Calculated properties

Calculations on a two-dimensional structure of C12 In1 with WC yield a mean density of states in a window of roughly ±0.2 eV centred on E_F of 0.141 states/eV per atom.
Calculations on Cu4 Ni3 Rh1 in I4/mmm with r2SCAN meta-GGA yield a mean density of states in a window of roughly ±0.2 eV centred on E_F of 1.147 states/eV per atom, a spin polarisation in the vicinity of the Fermi level of -71.27 % and a maximum site-projected spin moment of 0.714 Bohr magnetons.